nickel silicide (Ni2Si) (Pnma, No. 62), interstitial O (O_i) diffusion, at the highest saddle for diffusion within the (001) plane, O next to 1 Si and 2 Ni by DFT-r2SCAN => vibrational energy ħω of O in the fixed host (lower of two modes across the path) 62 meV, vibrational energy ħω of O in the fixed host (higher of two modes across the path) 84 meV
Ir (Fm-3m), O trapped at a vacancy, O next to 3 Ir by DFT-r2SCAN => vibrational energy ħω of O in the fixed host (lowest of three modes) 58 meV, vibrational energy ħω of O in the fixed host (middle of three modes) 64 meV, vibrational energy ħω of O in the fixed host (highest of three modes) 64 meV
iridium silicide (IrSi) (Pnma, No. 62), interstitial O (O_i) diffusion, at the highest saddle for diffusion in three dimensions, O next to 1 Si and 1 Ir, host Si displaced off the lattice sites by DFT-r2SCAN => vibrational energy ħω of O in the fixed host (lower of two modes across the path) 17 meV, vibrational energy ħω of O in the fixed host (higher of two modes across the path) 111 meV
CuAl2 (I4/mcm), O migration by the interstitial mechanism, at the highest saddle for diffusion in three dimensions, O next to 2 Al and 2 Cu by DFT-r2SCAN => vibrational energy ħω of O in the fixed host (lower of two modes across the path) 20 meV, vibrational energy ħω of O in the fixed host (higher of two modes across the path) 97 meV
Nb (Im-3m), O migration by the interstitial mechanism, at the highest saddle for diffusion in three dimensions, O next to 4 Nb by DFT-r2SCAN => vibrational energy ħω of O in the fixed host (lower of two modes across the path) 60 meV, vibrational energy ħω of O in the fixed host (higher of two modes across the path) 60 meV
Os (P63/mmc, No. 194), interstitial O (O_i), most stable site, O next to 4 Os by DFT-r2SCAN => vibrational energy ħω of O in the fixed host (lowest of three modes) 84 meV, vibrational energy ħω of O in the fixed host (middle of three modes) 84 meV, vibrational energy ħω of O in the fixed host (highest of three modes) 102 meV
Cu (Fm-3m, No. 225), vacancy-trapped oxygen, O next to 4 Cu by DFT-r2SCAN => vibrational energy ħω of O in the fixed host (lowest of three modes) 28 meV, vibrational energy ħω of O in the fixed host (middle of three modes) 38 meV, vibrational energy ħω of O in the fixed host (highest of three modes) 38 meV
Mo-Al compound Mo3Al (Pm-3n, No. 223), O bound to the Mo vacancy, O next to 1 Al and 3 Mo by DFT-r2SCAN => vibrational energy ħω of O in the fixed host (lowest of three modes) 39 meV, vibrational energy ħω of O in the fixed host (middle of three modes) 49 meV, vibrational energy ħω of O in the fixed host (highest of three modes) 54 meV
Ru-Al compound RuAl (Pm-3m, No. 221), interstitial O (O_i) diffusion, at the highest saddle for diffusion in three dimensions, O next to 3 Al and 2 Ru by DFT-r2SCAN => vibrational energy ħω of O in the fixed host (lower of two modes across the path) 60 meV, vibrational energy ħω of O in the fixed host (higher of two modes across the path) 74 meV
Ir-Al compound IrAl (Pm-3m, No. 221), O bound to the Al vacancy, O next to 4 Al and 1 Ir, one Ir atom moved from its own site to a site of Al by DFT-r2SCAN (remark: the real crystal is probably full of vacancies, unlike this ideal one) => vibrational energy ħω of O in the fixed host (lowest of three modes) 33 meV, vibrational energy ħω of O in the fixed host (middle of three modes) 44 meV, vibrational energy ħω of O in the fixed host (highest of three modes) 64 meV
Nb-Al compound NbAl3 (I4/mmm, No. 139), interstitial O (O_i) diffusion, at the highest saddle for diffusion within the (001) plane, O next to 3 Al by DFT-r2SCAN => vibrational energy ħω of O in the fixed host (lower of two modes across the path) 46 meV, vibrational energy ħω of O in the fixed host (higher of two modes across the path) 90 meV
Ag (Fm-3m, No. 225), interstitial O (O_i) diffusion, at the highest saddle for diffusion in three dimensions, O next to 4 Ag by DFT-r2SCAN => vibrational energy ħω of O in the fixed host (lower of two modes across the path) 54 meV, vibrational energy ħω of O in the fixed host (higher of two modes across the path) 54 meV
Pt (Fm-3m), interstitial O, most stable site, O next to 4 Pt by DFT-r2SCAN (remark: run without spin, though r2SCAN would give the crystal moments) => vibrational energy ħω of O in the fixed host (lowest of three modes) 65 meV, vibrational energy ħω of O in the fixed host (middle of three modes) 65 meV, vibrational energy ħω of O in the fixed host (highest of three modes) 65 meV
cobalt silicide (CoSi) (P213, No. 198), O bound to the Co vacancy, O next to 2 Si and 1 Co by DFT-r2SCAN => vibrational energy ħω of O in the fixed host (lowest of three modes) 56 meV, vibrational energy ħω of O in the fixed host (middle of three modes) 63 meV, vibrational energy ħω of O in the fixed host (highest of three modes) 68 meV
V (Im-3m, No. 229), vacancy-trapped oxygen, O next to 5 V by DFT-r2SCAN (remark: run without spin, though r2SCAN would give the crystal moments) => vibrational energy ħω of O in the fixed host (lowest of three modes) 58 meV, vibrational energy ħω of O in the fixed host (middle of three modes) 63 meV, vibrational energy ħω of O in the fixed host (highest of three modes) 63 meV
TiAl3 (I4/mmm), O trapped at a vacancy of Ti, O next to 3 Al and 1 Ti by DFT-r2SCAN => vibrational energy ħω of O in the fixed host (lowest of three modes) 36 meV, vibrational energy ħω of O in the fixed host (middle of three modes) 57 meV, vibrational energy ħω of O in the fixed host (highest of three modes) 60 meV